DFT results

Within r²SCAN, PbO (P4/nmm) is found to have a crystal density of 8.74 g/cm3, an energy above the convex hull of competing phases of -196 meV/atom and a cohesive energy Ec of 4.08 eV atom⁻¹. Measurements on it find a density of 9.35 g/cm³ (red, 298 K) and a cohesive energy of 3.4214 eV per atom (red, 0 K).

ordered Mg0.5Zn0.5S (P-4m2) was studied in r²SCAN, where its crystal density equals 3.03 g/cm3, its energy above the convex hull of competing phases equals 29 meV/atom and its cohesive energy Ec equals 3.56 eV atom⁻¹.

Within r2SCAN+rVV10, Cd4AsI5 (P3m1) is found to have a crystal density of 5.49 g/cm3, an energy above the convex hull of competing phases of 43 meV/atom and a cohesive energy Ec of 2.10 eV atom⁻¹.

Heusler Co2HfSn (Fm-3m) was studied in r²SCAN, where its crystal density equals 11.45 g/cm3, its energy above the convex hull of competing phases equals -59 meV/atom, its cohesive energy Ec equals 5.16 eV atom⁻¹ and its DOS at the Fermi level equals 0.18 per eV per atom. Experiment gives it a density of 11.56 g/cm³ (AlCu2Mn type, X-ray density).

Within r²SCAN, Cd2ZnBr6 (P-31m) is found to have a crystal density of 4.85 g/cm3, an energy above the convex hull of competing phases of 28 meV/atom and a cohesive energy Ec of 2.32 eV atom⁻¹.

Within r2SCAN+rVV10, InAsSe3 (C2/m) is found to have a crystal density of 5.68 g/cm3, an energy above the convex hull of competing phases of 9 meV/atom and a cohesive energy Ec of 3.16 eV atom⁻¹.

Within r2SCAN+U, Cu2FeAlO4 (P-3m1) is found to have a crystal density of 5.33 g/cm3 and an energy above the convex hull of competing phases of 25 meV/atom.

Cu7Be6 (I4/mmm) was studied in r²SCAN, where its crystal density equals 6.57 g/cm3, its energy above the convex hull of competing phases equals 3 meV/atom, its cohesive energy Ec equals 3.95 eV atom⁻¹ and its DOS at the Fermi level equals 0.24 per eV per atom.

Pb5Ti6SnO18 (P4mm) was studied in HSE06, where its crystal density equals 7.05 g/cm3 and its energy above the convex hull of competing phases equals 32 meV/atom.

Within r²SCAN, NaPb2LaSnSe5 (Cm) is found to have a crystal density of 6.24 g/cm3 and a cohesive energy Ec of 3.81 eV atom⁻¹.

Ga7AsN8 (Cmc2_1) was studied in r2SCAN+rVV10, where its crystal density equals 5.87 g/cm3, its energy above the convex hull of competing phases equals 66 meV/atom and its cohesive energy Ec equals 4.48 eV atom⁻¹.

ZnIn2GeN4 (I-42m) was studied in r2SCAN+rVV10, where its crystal density equals 6.62 g/cm3, its energy above the convex hull of competing phases equals 45 meV/atom and its cohesive energy Ec equals 4.01 eV atom⁻¹.

Within PBEsol, Zr2Ir2GeTe (P-4m2) is found to have a crystal density of 10.68 g/cm3 and an energy above the convex hull of competing phases of 56 meV/atom.

V3N (Cmc2_1) was studied in r²SCAN, where its crystal density equals 6.13 g/cm3, its energy above the convex hull of competing phases equals 86 meV/atom, its cohesive energy Ec equals 5.44 eV atom⁻¹ and its DOS at the Fermi level equals 0.64 per eV per atom. In the lab, V3N (hexagonal) shows a density of 5.98 g/cm³.

Within r2SCAN+rVV10, PbZr4S7 (R-3m) is found to have a crystal density of 4.86 g/cm3, an energy above the convex hull of competing phases of 69 meV/atom, a cohesive energy Ec of 5.67 eV atom⁻¹ and a DOS at the Fermi level of 0.38 per eV per atom.

Bi4Ta6Nb12O13 (P4/mmm) was studied in PBEsol, where its crystal density equals 9.98 g/cm3, its energy above the convex hull of competing phases equals 65 meV/atom and its DOS at the Fermi level equals 0.50 per eV per atom.

PbHg3Ti4O12 (R-3) was studied in r2SCAN+rVV10, where its crystal density equals 8.56 g/cm3, its energy above the convex hull of competing phases equals 31 meV/atom and its cohesive energy Ec equals 5.24 eV atom⁻¹.

CsGaP (Immm) was studied in r²SCAN, where its crystal density equals 3.91 g/cm3, its cohesive energy Ec equals 2.79 eV atom⁻¹ and its DOS at the Fermi level equals 0.276 per eV per atom.

LaVN2 (I-42d) was studied in r²SCAN, where its crystal density equals 6.38 g/cm3, its energy above the convex hull of competing phases equals 276 meV/atom, its cohesive energy Ec equals 5.74 eV atom⁻¹ and its DOS at the Fermi level equals 0.53 per eV per atom.

K2NaSb (F-43m) was studied in r2SCAN+rVV10, where its crystal density equals 2.86 g/cm3, its energy above the convex hull of competing phases equals 24 meV/atom and its cohesive energy Ec equals 2.00 eV atom⁻¹.

Mn3FeSi4 (R3) was studied in r²SCAN, where its crystal density equals 5.96 g/cm3, its energy above the convex hull of competing phases equals 21 meV/atom, its cohesive energy Ec equals 4.44 eV atom⁻¹ and its DOS at the Fermi level equals 0.29 per eV per atom.

Within r2SCAN+rVV10, SiS2 (Pmc21) is found to have a crystal density of 2.37 g/cm3 and a cohesive energy Ec of 4.34 eV atom⁻¹. In the lab, SiS2 (Ibam) shows a cohesive energy of 4.21 eV per atom (heats of formation). In the lab, SiS2 (orthorhombic, Ibam) shows a density of 2.04 g/cm³.

Within r²SCAN, Cs2CuNbTe4 (Fddd) is found to have a crystal density of 4.74 g/cm3 and a cohesive energy Ec of 3.45 eV atom⁻¹.

ScTi2N3 (P6_3/mmc) was studied in r²SCAN, where its crystal density equals 4.99 g/cm3, its cohesive energy Ec equals 6.57 eV atom⁻¹ and its DOS at the Fermi level equals 0.252 per eV per atom.

WB (P6_3/mmc) was studied in r²SCAN, where its crystal density equals 14.61 g/cm3, its cohesive energy Ec equals 7.16 eV atom⁻¹ and its DOS at the Fermi level equals 0.498 per eV per atom. Experimentally, WB (phase not stated) has a density of 16 g/cm³ (tetragonal). Experimentally, WB (tetragonal, I41/amd) has a cohesive energy of 7.73 eV per atom (atomization energy from thermochemical data at 298 K).

Within r²SCAN, K2CuAl3Te6 (C2/c) is found to have a crystal density of 4.13 g/cm3, an energy above the convex hull of competing phases of -2 meV/atom and a cohesive energy Ec of 3.29 eV atom⁻¹.

Lu2PSe (I4_1/amd) was studied in r2SCAN+rVV10, where its crystal density equals 8.97 g/cm3, its energy above the convex hull of competing phases equals 22 meV/atom, its cohesive energy Ec equals 5.76 eV atom⁻¹ and its DOS at the Fermi level equals 0.27 per eV per atom.

Within r2SCAN+rVV10, SnBiSb2 (R-3m) is found to have a crystal density of 7.92 g/cm3, an energy above the convex hull of competing phases of 33 meV/atom, a cohesive energy Ec of 2.88 eV atom⁻¹ and a DOS at the Fermi level of 0.50 per eV per atom.

Within LDA, Ti2Ta2C3Cl2 (P-3m1) is found to have a crystal density of 8.10 g/cm3, an energy above the convex hull of competing phases of -2 meV/atom and a DOS at the Fermi level of 0.35 per eV per atom.

Within rev-vdW-DF2, AuPS4 (P-1) is found to have a crystal density of 3.88 g/cm3 and an energy above the convex hull of competing phases of -20 meV/atom.

Within optB86b-vdW, InTeI (Pmmn) is found to have a crystal density of 5.20 g/cm3, an energy above the convex hull of competing phases of 101 meV/atom and a DOS at the Fermi level of 0.05 per eV per atom. Experimentally, InTeI (monoclinic, P21/c) has a density of 5.07 g/cm³ (experimental density, not X-ray).

epsilon-Ag3Sn (Pmmn) was studied in r²SCAN, where its crystal density equals 9.76 g/cm3, its energy above the convex hull of competing phases equals 19 meV/atom, its cohesive energy Ec equals 2.95 eV atom⁻¹ and its DOS at the Fermi level equals 0.26 per eV per atom. When it is measured, the density is 9.93 g/cm³ (Cu3Ti type (oP8)).